{"formula": "SnZnSe2", "case": "sheet", "xc": "PBE+D3", "remark": "doubtful", "IP [eV]": 6.17}
{"formula": "PtTe2", "case": "2D form", "xc": "PBE+D3(BJ)", "IP [eV]": 4.67}
{"formula": "BiSbSeTe2", "case": "2D form, two layers, parallel, Te over Te", "xc": "r2SCAN+rVV10", "remark": "doubtful", "IP [eV]": 5.06}
{"formula": "MoTe2", "case": "sheet", "xc": "DFT (r2SCAN)", "IP [eV]": 4.99}
{"formula": "SbScSe2Te", "case": "2D form", "xc": "revTPSS", "remark": "doubtful", "IP [eV]": 4.61}
{"formula": "Br2Pb", "case": "2D form, two layers, parallel, Br over a deeper Br", "xc": "DFT (r2SCAN)", "IP [eV]": 7.21}
{"formula": "ordered In0.5Ga0.5O", "case": "2D form, two layers, turned 180°, O over O", "xc": "DFT (PBE)", "remark": "doubtful", "IP [eV]": 7.36}
{"formula": "GaSe", "case": "sheet", "xc": "PBEsol+D3(BJ)", "IP [eV]": 5.81}
{"formula": "S2W", "case": "2D form, two layers, turned 180°, S over S", "xc": "DFT (LDA)", "IP [eV]": 5.79}
{"formula": "S2Sn", "case": "2D form, two layers, parallel, S over S", "xc": "DFT (LDA)", "IP [eV]": 6.90}
{"formula": "ordered InSe0.5S0.5", "case": "2D form", "xc": "HSE06@PBE", "remark": "doubtful", "IP [eV]": 6.78}
{"formula": "C2NbSb", "case": "2D form, two layers, turned 180°, Sb over C", "xc": "PBE+D3(BJ)", "remark": "doubtful", "IP [eV]": 5.69}
{"formula": "InGaSSe", "case": "sheet, two layers, turned 180°, S over Ga", "xc": "vdW-DF2", "remark": "doubtful", "IP [eV]": 5.61}
{"formula": "MoS2", "case": "sheet, two layers, turned 180°, S over a hollow", "xc": "DFT (LDA)", "IP [eV]": 5.64}
{"formula": "Te2W", "case": "2D form, two layers, parallel, Te over W", "xc": "rev-vdW-DF2", "remark": "doubtful", "IP [eV]": 4.92}
{"formula": "ordered In0.5Ga0.5Se", "case": "2D form, two layers, turned 180°, Se over a hollow", "xc": "PBE+D3(BJ)", "remark": "doubtful", "IP [eV]": 5.71}
{"formula": "SSb2SeTe", "case": "2D form", "xc": "PBE+D3(BJ)", "remark": "doubtful", "IP [eV]": 5.83}
{"formula": "SeTeW", "case": "2D form", "xc": "rSCAN", "remark": "doubtful", "IP [eV]": 5.50}
{"formula": "MoSe2", "case": "2D form, two layers, turned 180°, Se over a hollow", "xc": "PBE+D2", "IP [eV]": 5.08}
{"formula": "BiSbSTe2", "case": "sheet, two layers, turned 180°, Te over Sb", "xc": "r2SCAN+D4", "remark": "doubtful", "IP [eV]": 5.03}
{"formula": "MoSeTe", "case": "2D form, two layers, parallel, Te over Se", "xc": "DFT (r2SCAN)", "remark": "doubtful", "IP [eV]": 5.69}
{"formula": "PtSe2", "case": "sheet, two layers, parallel, Se over Pt", "xc": "PW91", "IP [eV]": 5.19}
{"formula": "Ge2S5Sb2", "case": "2D form, two layers, turned 180°, S over a deeper S", "xc": "rev-vdW-DF2", "IP [eV]": 5.57}
{"formula": "Bi2Te2S", "case": "sheet, two layers, turned 180°, Te over Te", "xc": "rVV10", "IP [eV]": 5.37}